First-principles data

Compound	Symmetry	Functional	Remark	Magnetic moment per atom [μB/atom]
copper gallium diselenide	C222	HSE	-	0.0
Li2Co2(PO4)(P2O7)	P1	r²SCAN	-	0.0
LiMn2Ti3O8	C2/m	r²SCAN	-	0.0
tetragonal spinel lithium manganese oxide	-	r2SCAN+U	-	0.0
Cu2PdO2	Cmmm	HSE	-	0.0
Na2PtS2	Cmc21	HSEsol	-	0.0
KTlTe2	I4/mcm	r²SCAN	-	0.0
LiSr2Be2N3	C2/c	GGA-PBE	-	0.0
LiFe3O4	C2/m	r2SCAN+U	-	0.0
BaCrBr4	I4/mcm	r2SCAN+rVV10	-	0.0
Ba3Tl2P4	C2/c	r²SCAN	-	0.0
potassium hexafluorotantalate	R-3	PBE0	-	0.0
SmBi2O4Cl	P4/mmm	r2SCAN+rVV10	4f moments left out	0.0
chromium antimonate	Cmmm	r2SCAN+U+rVV10	-	0.0
HfZrPd	P4/nmm	r²SCAN	-	0.0
Rb5LiC36F6	Pm	r2SCAN+rVV10	-	0.0